First-principles data

When Am1 As2 Cs2 O8 (I4$_{1}$/amd) is calculated with r2SCAN, the atomic volume is 18.4 Å^3/atom.
We ran r2SCAN on Ge1 P2 Sc4 (Cmcm) and found that its electric field gradient V$_{zz}$ at Ge is 6.63 ×10²¹ V/m², its quadrupole asymmetry parameter for germanium is 0.88, its modulus of the germanium nuclear quadrupole coupling e²Qq/h is 31.4 MHz, its highest ν$_{NQR}$(Ge) is 4.90 MHz, its electric field gradient V$_{zz}$ at P is -0.75 ×10²¹ V/m² and its quadrupole asymmetry parameter for phosphorus is 0.28.
We ran r2SCAN+U on Cu4 F12 K1 Li3 (C2/m) and found that its computed band gap is 2.91 eV.
When Ag2 Ge2 Sm1 (I4/mmm) is calculated with r2SCAN, the elastic tensor component C$_{11}$ is 148 GPa, the elastic tensor component C$_{12}$ is 59.9 GPa, the elastic tensor component C$_{13}$ is 67.8 GPa, the elastic tensor component C$_{33}$ is 146 GPa, the elastic tensor component C$_{44}$ is 55.3 GPa and the elastic tensor component C$_{66}$ is 41.9 GPa.
We ran r2SCAN shifted to the HSE06 gap on B2 Be2 F1 K1 O6 Sr1 (P6$_{3}$/m) and found that its lowest photon energy with direct absorption coefficient α$_{dir}$ ≥ 1 μm⁻¹ is 7.32 eV, its computed optical absorption onset relative to E$_{g}$ is 0.58 eV, its lowest photon energy with direct absorption coefficient α$_{dir}$ ≥ 10 μm⁻¹ is 8.70 eV, its direct-transition absorption coefficient α(589 nm) is 0.00 per μm and its ideal solar cell efficiency for a 0.5 μm thick absorber with direct absorption only is 0.0 %.
We ran r2SCAN on Al1 Ti2 W1 (P4/mmm) and found that its bare conduction-electron plasma energy E$_{p}$ is 4.12 eV, its smallest principal Drude plasma energy ħω_p is 3.41 eV, its lowest plasmon energy is 19.28 eV, its fraction of incident sunlight absorbed by an opaque specimen is 45 %, its visible light transmittance of a 10 nm film is 16 % and its width of the hyperbolic frequency range is 0.00 eV.
We ran r2SCAN on C3 V2 Zr2 (C2/m) and found that its bare conduction-electron plasma energy E$_{p}$ is 3.10 eV, its smallest principal Drude plasma energy ħω_p is 3.02 eV, its lowest plasmon energy is 17.93 eV, its fraction of incident sunlight absorbed by an opaque specimen is 47 %, its visible light transmittance of a 10 nm film is 27 % and its width of the hyperbolic frequency range is 0.00 eV.
When Cr2Ti3V(PO4)6 (P1) is calculated with r2SCAN+U, the energy separation between the spin-up and spin-down valence band maxima is 0.11 eV and the onset of opposite-spin states above the bottom of the conduction band is 0.13 eV.
We ran r2SCAN on BaNiCu2 (R3m) (remark: metallic, and in good metals electrons carry most of the heat) and found that its Wiedemann–Franz estimate of κ$_{e}$ at room temperature is 58 W m-1 K-1, its ratio of bulk modulus to shear modulus is 2.73, its longitudinal wave velocity is 3.81 km/s, its transverse sound velocity is 1.89 km/s, its mean acoustic wave velocity is 2.12 km/s, its Debye temperature is 231 K and its minimum lattice contribution to the thermal conductivity is 0.56 W m-1 K-1.
We ran r2SCAN+rVV10 on Cl6 H1 Ir1 (C2/m) and found that its ħω_p is 0.45 eV, its RMS Fermi velocity is 0.65 ×10⁵ m/s, its product of resistivity and mean free path is 161 ×10⁻¹⁶ Ω m², its smallest intraband plasma frequency is 0.33 eV, its ħω_p (max) is 0.51 eV and its ρλ product along the best axis is 128 ×10⁻¹⁶ Ω m².
When La3Ni2Rh2As4 (P-3m1) is calculated with r2SCAN, the rhodium 4d band centre (filled states only, Fermi level at zero) is -2.64 eV, the arsenic 4s occupation number per atom is 1.5, the arsenic 4s band centre (filled states only, Fermi level at zero) is -11.32 eV, the arsenic 4p occupation number per atom is 3.7 and the arsenic 4p band centre (filled states only, Fermi level at zero) is -3.57 eV.
When In1 S6 Ta3 (P6$_{3}$/mcm) is calculated with r2SCAN, the ε$_{2}$^inter(0.5 eV) is 3.3, the ε$_{2}$^inter(0.75 eV) is 6.0, the ε$_{2}$^inter(1 eV) is 2.1, the ε$_{2}$^inter(1.25 eV) is 0.83, the ε$_{2}$^inter(1.5 eV) is 0.49 and the ε$_{2}$^inter(2 eV) is 1.2.